At the r2SCAN+rVV10 level, Sn-doped antipolar orthorhombic Pbca HfO<sub>2</sub> with 6.25% of the cation sites occupied by Sn (clamped to the polar phase's (111) plane at 0% biaxial strain, in its own lowest orientation, one quasi-random Hf30Sn2O64 cell) shows an effective number of nearest neighbors of Sn of 6.9, an average first-shell bond length of Sn of 2.130 Å, an effective number of nearest neighbors of Hf of 6.9, an average first-shell bond length of Hf of 2.136 Å, an effective number of nearest neighbors of O of 3.5 and an average first-shell bond length of O of 2.134 Å.